First-principles data

non-crystalline SiO2 with 4.1 surface OH groups per square nanometer, reaction O-H* + Ru(EtCp)2 → O-Ru(EtCp)* + EtCpH (Ru(EtCp)2 = bis(ethylcyclopentadienyl)ruthenium) at a full inhibitor layer of butanoic acid (bound by nPrCOOH + OH* → C4H7O2* + H2O; 3.4 per nm²), in-plane cell area 1.45 nm² by HSE06-D3(BJ)//r2SCAN+rVV10 (remark: not checked against measurements; one patch of a glass that a learned potential made; the slab has a lower form) → ΔE_rxn (separated reactants → adsorbed products) 2.16 eV, overall reaction energy, separated reactants to separated products 2.35 eV